Within DFT-r2SCAN, BeGe3O7 (Cmcm, No. 63) is found to have a clamped-ion permittivity ε∞ computed with the r2SCAN functional of 3.55.